First-principles data

- Pt-Hg compound PtHg8 (I4/mmm, No. 139): PBEsol volume 21.0 Å³/atom
- KInP2S7 (C2), at 0.5 GPa: r2SCAN (remark: doubtful) hole mass (harmonic mean over directions) 1.401 m_e
- Nb3Ta7 (C2/m): PBEsol volume 17.6 Å³/atom
- LaPtNiIn2 (P4/nmm): r2SCAN (remark: doubtful) density of states within about 0.2 eV of the Fermi level 0.716 states/eV per atom
- Fe4CoPdNi2 (I4/mmm): PET-OMat-S (machine-learned potential) shear modulus (Hill average) 70.33 GPa, Young's modulus (Hill average) 182.4 GPa, elastic constant C11 180.5 GPa, elastic constant C12 118.8 GPa, elastic constant C13 131.2 GPa, elastic constant C33 241.5 GPa
- Y-Sc-Pd-Cu compound YSc3Pd8Cu4 (Immm, No. 71): PBEsol volume 15.2 Å³/atom
- Nb2GeSe2 (R-3m, No. 166): r2SCAN+D3(BJ) lattice constant a 3.624 Å, lattice constant c 27.10 Å, density 6.729 g/cm³, mean distance to the nearest neighbour 2.588 Å, shortest distance from Se to its first shell of neighbours 2.639 Å, longest distance from Se to its first shell of neighbours 2.639 Å
- C8H20AsLiO4 (C2/c, No. 15), at p = 6 GPa: r2SCAN+D3(BJ) lowest optical phonon at the zone centre (negative if imaginary) 44.84 cm⁻¹
- Mg-Fe-Ir compound MgFeIr (Imma, No. 74), up-up-down-down spin configuration: PBEsol mean distance to the nearest neighbour 2.570 Å
- Hf2S2SeTe (Cm, No. 8), Cm ordered phase, 50% dissimilar pairs: r2SCAN+rVV10 (remark: doubtful: the gap is so narrow that the bands may be inverted) mean electron effective mass 0.93 m_e
- Hf3CN2 (C2/m): r2SCAN density of states within about 0.4 eV of the Fermi level 0.250 states/eV per atom, energy relative to the C2/m order with 50% unlike pairs 8.787 meV/atom
- SrZrSO6 (P312, No. 149): LDA (remark: doubtful) hole mass (harmonic mean over directions) 3.250 m_e